At the r²SCAN level, a zinc-on-aluminum substitution in CoNi3Al4 (Cmmm) (6.25% Zn) shows an average DOS within approximately ±0.4 eV of the Fermi level of 0.370 states/eV per atom, a spin polarization ratio near the Fermi energy of -8.61 % and a largest local magnetic moment (spin contribution) of 1.085 μ_B.

At the GGA-PBEsol level, a manganese-on-titanium substitution (site 6 of 6) in Ti2CN (P3m1) (1 in 24) shows a ΔE_sub of 3.6 eV.